DFT (PBE) run on CdMg2O4Zn (Cm, #8), lanthanum replacing magnesium (site 2 of 2), 1 in 8 finished: ΔE_sub = -0.7 eV
DFT (PBEsol) run on SrCd2PSb (P3m1) finished: average DOS within approximately ±0.4 eV of the Fermi level = 0.049 states/eV per atom
EAM (force field) run on Al4Ni3 (C2/m, #12) finished: average volume per atom = 14 Å3/atom
MACE-MPA-0 (machine-learned potential) run on ZrWS3Se (P3m1), Fe substituting for W, 1 in 4 (remark: doubtful: it includes the strain energy of another functional's geometry) finished: ΔE_sub = 1.7 eV